{"compound": "amorphous phase of In-Ga-Zn-O with 3:2:1 cation stoichiometry", "system": "Ga atom (neighbours O at 1.84, 1.85, 1.85 and 1.86 Å; nearest metal Ga at 2.98 Å), quenched sample no. 4, free of defects", "method": "LAK ΔSCF on r²SCAN geometries", "remark": "not checked against measurements; a learned potential made the glass", "Ga 2p core-level shift (CLS) from the mean Ga binding energy in the pristine film [eV]": -0.21}
{"compound": "amorphous Ga-Zn oxide (Ga:Zn = 2:1)", "system": "Ga atom (with a share of the trapped electrons; neighbours O at 1.85, 1.94 and 1.99 Å; nearest metal Ga at 2.38 Å; 2.45 Å from the defect) at interstitial H (charge -1; as a hydroxyl; nearest metals Ga at 2.4 Å, Zn at 2.5 Å, Ga at 2.7 Å, Zn at 2.8 Å and Ga at 2.9 Å)", "method": "HSE06 ΔSCF on r²SCAN geometries", "remark": "not checked against measurements; a learned potential made the glass; metals trap two of the electrons; includes a lasting rearrangement of the glass; without the cell's charged background, about 0.2 eV higher per unit of positive charge", "Ga 2p core-level shift (CLS) from the mean Ga binding energy in the pristine film [eV]": -0.38}
{"compound": "Ga-Zn-O in the amorphous phase (Ga:Zn at. ratio 1:5)", "system": "Ga atom (with a share of the trapped electrons; neighbours O at 1.83, 1.94 and 1.94 Å; nearest metal Ga at 2.41 Å; 3.44 Å from the defect) at interstitial H (charge -1; as a hydroxyl; nearest metals Ga at 2.3 Å, Zn at 2.6 Å, Zn at 2.7 Å, Ga at 2.7 Å and Ga at 3.4 Å)", "method": "HSE06 ΔSCF on r²SCAN geometries", "remark": "not checked against measurements; a learned potential made the glass; metals trap two of the electrons, and in HSE06 such forms are almost never as stable as charge +1; without the cell's charged background, about 0.2 eV higher per unit of positive charge", "Ga 2p core-level shift (CLS) from the mean Ga binding energy in the pristine film [eV]": -0.52}
{"compound": "amorphous In-Ga-Zn oxide (In:Ga:Zn = 2:1:2)", "system": "Ga atom (neighbours O at 1.81, 1.83 and 1.91 Å; H at 1.52 Å; nearest metal In at 3.01 Å; 1.52 Å from the defect) at an O vacancy with one H 3.5 Å away (charge -1; as H on metal; the missing O was bonded to 1 In, 1 Ga and 1 Zn; the metals nearest to the vacant site are Zn at 1.7 Å, In at 1.9 Å, In at 2.4 Å, Zn at 3.3 Å and In at 3.4 Å)", "method": "HSE06 ΔSCF on r²SCAN geometries", "remark": "not checked against measurements; a learned potential made the glass; it may ionize in a larger cell; metals trap two of the electrons, and in HSE06 such forms are almost never as stable as charge +1; without the cell's charged background, about 0.2 eV higher per unit of positive charge", "Ga 2p core-level shift (CLS) from the mean Ga binding energy in the pristine film [eV]": 0.09}
{"compound": "In-Ga-O in the amorphous phase (In:Ga at. ratio 2:1)", "system": "Ga atom (neighbours O at 1.83, 1.86 and 1.91 Å; H at 1.53 Å; nearest metal In at 3.01 Å; 1.53 Å from the defect) at an O vacancy holding two H (charge 0; as two H on metals; the missing O was bonded to 2 In and 2 Ga; nearest metals In at 1.9 Å, Ga at 2.1 Å, In at 2.1 Å, Ga at 2.9 Å and Ga at 3.4 Å)", "method": "LAK ΔSCF on r²SCAN geometries", "remark": "not checked against measurements; a learned potential made the glass; includes a lasting rearrangement of the glass", "Ga 2p core-level shift (CLS) from the mean Ga binding energy in the pristine film [eV]": -0.40}
{"compound": "Al2O3-covered GaN(0001)", "system": "Ga atom (bonded to 1 H at 1.64 Å and 3 N at 1.94 to 1.97 Å; bonded to the added H; 0.9 Å into the GaN from the interface at the Ga face (0001) of GaN) at an O vacancy with added 2 H (charge 0; 0.7 Å into the amorphous Al2O3 from the interface at the Ga face (0001) of GaN) in a stack", "method": "PBEsol ΔSCF on HSE06 geometries", "remark": "atoms' shifts narrowly missed their lab check; one small model of the interface; the glass has partly ordered", "E_B(Ga 2p, with defect) − E_B(Ga 2p, same atom without defect) [eV]": 0.01, "Ga 2p core-level shift in the initial-state approximation, with respect to the same atom in the absence of the defect [eV]": 0.24, "ΔE_B^final(Ga 2p), screening term only, vs. the same atom without the defect [eV]": -0.23}
{"compound": "amorphous Ga-Zn oxide (Ga:Zn = 1:2)", "system": "Ga atom (with a share of the trapped electrons; neighbours O at 1.89, 1.90 and 1.95 Å; nearest metal Zn at 2.34 Å; 1.94 Å from the defect) at an O vacancy (charge 0; the missing O was bonded to 2 Ga and 1 Zn; nearest metals Zn at 1.5 Å, Ga at 1.9 Å, Ga at 2.4 Å, Ga at 2.9 Å and Zn at 3.2 Å)", "method": "HSE06 ΔSCF on r²SCAN geometries", "remark": "not checked against measurements; a learned potential made the glass; includes a lasting rearrangement of the glass", "Ga 2p core-level shift (CLS) from the mean Ga binding energy in the pristine film [eV]": -1.05}
{"compound": "amorphous Al2O3 on amorphous In3GaZn2O8", "system": "Ga atom (bonded to 4 O at 1.81 to 1.86 Å; 3.4 Å from the defect's centre; 0.2 Å into the amorphous In3GaZn2O8 from the interface) at an O vacancy with added NH (charge +6; 0.6 Å into the amorphous In3GaZn2O8 from the interface) in a stack", "method": "HSE06 ΔSCF", "remark": "atoms' shifts narrowly missed their lab check; one small model of the interface; includes a wider rearrangement of the stack; an unsure alignment; atoms move off their sites; the passivant doesn't stay bonded at the defect", "E_B(Ga 2p, with defect) − E_B(Ga 2p, same atom without defect) [eV]": 0.73}
{"compound": "amorphous phase of In-Ga-Zn-O with 1:4:1 cation stoichiometry", "system": "Ga atom (with a share of the trapped electrons; neighbours O at 1.88, 1.89 and 1.97 Å; nearest metal Zn at 2.33 Å; 3.94 Å from the defect) at interstitial H (charge -1; as a hydroxyl; nearest metals Zn at 2.4 Å, Ga at 2.5 Å, Zn at 2.6 Å, Ga at 2.6 Å and In at 3.1 Å)", "method": "LAK ΔSCF on r²SCAN geometries", "remark": "not checked against measurements; a learned potential made the glass; metals trap two of the electrons, and in HSE06 such forms are almost never as stable as charge +1; includes a lasting rearrangement of the glass; without the cell's charged background, about 0.2 eV higher per unit of positive charge", "Ga 2p core-level shift (CLS) from the mean Ga binding energy in the pristine film [eV]": -0.77}
{"compound": "amorphous phase of In-Ga-Zn-O with 1:1:2 cation stoichiometry", "system": "Ga atom (neighbours O at 1.91, 1.92, 1.95 and 1.96 Å; H at 1.66 Å; nearest metal Ga at 3.17 Å; 1.66 Å from the defect) at interstitial H (charge -1; as H on metal; nearest metals Ga at 1.7 Å, In at 1.9 Å, Zn at 2.8 Å, Zn at 2.9 Å and Zn at 3.2 Å)", "method": "HSE06 ΔSCF on r²SCAN geometries", "remark": "not checked against measurements; a learned potential made the glass; usually not the lowest form at this charge; without the cell's charged background, about 0.2 eV higher per unit of positive charge", "Ga 2p core-level shift (CLS) from the mean Ga binding energy in the pristine film [eV]": -0.05}
{"compound": "In-Ga-O in the amorphous phase (In:Ga at. ratio 1:5)", "system": "Ga atom (with a share of the trapped electrons; neighbours O at 1.93, 1.97 and 2.00 Å; nearest metal Ga at 3.08 Å; 2.16 Å from the defect) at interstitial H (charge -1; as a hydroxyl; nearest metals Ga at 2.2 Å, Ga at 2.3 Å, In at 2.7 Å, Ga at 3.3 Å and Ga at 3.6 Å)", "method": "HSE06 ΔSCF on r²SCAN geometries", "remark": "not checked against measurements; a learned potential made the glass; the structure isn't a minimum in HSE06; it may ionize in a larger cell; metals trap two of the electrons, and in HSE06 such forms are almost never as stable as charge +1; without the cell's charged background, about 0.2 eV higher per unit of positive charge", "Ga 2p core-level shift (CLS) from the mean Ga binding energy in the pristine film [eV]": -1.59}
{"compound": "zinc-blende gallium phosphide", "system": "substitutional As on the Ga site, charge +2, atom: Ga with 4 P at 2.34 to 2.42 Å, 3.9 Å from the defect", "method": "r²SCAN ΔSCF", "remark": "such values missed their lab check, which had only other elements; metastable, as the same atoms form a lower defect; one k-point can split like atoms by about 0.3 eV", "E_B(Ga 2p) − E_B(Ga 2p, perfect crystal) [eV]": 0.64, "Ga 2p initial-state CLS vs. defect-free bulk [eV]": 0.65, "final-state term of the Ga 2p CLS (referenced to the defect-free bulk) [eV]": -0.01}
{"compound": "In-Ga-O in the amorphous phase (In:Ga at. ratio 1:1)", "system": "Ga atom (neighbours O at 1.83, 1.84, 1.85 and 1.88 Å; nearest metal Ga at 2.81 Å), quenched sample no. 8, free of defects", "method": "r²SCAN ΔSCF", "remark": "not checked against measurements; a learned potential made the glass", "Ga 2p core-level shift (CLS) from the mean Ga binding energy in the pristine film [eV]": 0.00}
{"compound": "amorphous Ga2O3", "system": "Ga atom (with a share of the trapped electrons; neighbours O at 1.87, 1.96 and 1.98 Å; nearest metal Ga at 2.68 Å; 1.61 Å from the defect) at an O vacancy (charge 0; the missing O was bonded to 3 Ga; nearest metals Ga at 1.6 Å, Ga at 1.8 Å, Ga at 2.1 Å, Ga at 3.1 Å and Ga at 3.3 Å)", "method": "LAK ΔSCF on r²SCAN geometries", "remark": "not checked against measurements; a learned potential made the glass", "Ga 2p core-level shift (CLS) from the mean Ga binding energy in the pristine film [eV]": -0.87}
{"compound": "wurtzite AlN", "space_group": "P63mc", "system": "Ga on Al's site next to S on N's site, charge -1, atom: Ga with 3 N at 2.06 to 2.08 Å, 1 S at 2.44 Å and 2 Al at 2.44 to 2.45 Å, part of the defect", "method": "r²SCAN ΔSCF", "remark": "such values missed their lab check, which had only other elements", "Ga 2p binding energy minus that of gallium substituting for aluminum in charge state 0 [eV]": -1.73, "Ga 2p BE shift due to initial-state effects, relative to the Ga-on-Al defect at q = 0 [eV]": -1.29, "core-hole screening contribution to the Ga 2p binding-energy shift with respect to substitutional Ga_Al with charge 0 [eV]": -0.44}
{"compound": "slab of GaN with Si3N4-covered polar faces", "system": "Ga atom (bonded to 3 N at 1.94 to 1.97 Å; 1.9 Å from the defect's centre; 4.0 Å into the GaN from the interface at the N face (000-1) of GaN) at an N vacancy (charge +1; 3.3 Å into the GaN from the interface at the N face (000-1) of GaN) in a stack", "method": "PBEsol ΔSCF on HSE06 geometries", "remark": "atoms' shifts narrowly missed their lab check; one small model of the interface", "Ga 2p XPS peak shift towards higher binding energy from the mean peak position inside defect-free GaN [eV]": 0.42, "initial-state component of the Ga 2p binding-energy shift, referenced to the average peak position inside the pristine GaN [eV]": 0.83, "total Ga 2p BE shift minus its initial-state part (ref. mean line inside defect-free GaN) [eV]": -0.41}